With PBEsol, harmonic, we obtain for stannite copper cadmium tin sulfide (element: Sn) a root-mean-square displacement of Sn along one axis at 298 K by PBEsol of 0.0978 Å.